First-principles data

When near-interfacial V_O defect with one S atom added, a-Al₂O₃ on a-InGaZnO₄ (a-InGaZnO₄ side of interface 1, d = 2.4 Å) is calculated with HISS (remark: one site in one model; a nearby site is lower; a lower state of another sort isn't counted; a lower structure may be missing; includes a wider rearrangement of the stack; not checked against measurements), the binding energy (positive if bound) relative to a free S atom (charge +2 before and after) is 3.01 eV, the binding energy (positive if bound) relative to a free S atom (Fermi level at the VBM of amorphous InGaZnO4) is 7.59 eV and the binding energy (positive if bound) relative to a free S atom (Fermi level at mid-gap of amorphous InGaZnO4) is 4.04 eV. We ran HISS on near-interfacial V_O defect with one S atom added, a-SiO₂ on a-InGaZnO₄ (a-InGaZnO₄ side of interface 2, d = 1.2 Å) (remark: one site in one model; not checked against measurements) and found that its binding energy (positive if bound) relative to a free S atom (charge 0 before and after) is 4.75 eV and its binding energy (positive if bound) relative to a free S atom (Fermi level at the CBM of amorphous InGaZnO4) is 4.75 eV.